Task: estimate the PET-OMat-S (machine-learned potential) result for VW$_2$Pd$_{12}$ (I4/m, no. 87).
Answer: energy of formation -0.2 eV/atom

Q: What does DFT (r2SCAN) give for chalcopyrite GaAs$_{0.5}$Sb$_{0.5}$?
A: The energy of formation is -0.3 eV/atom.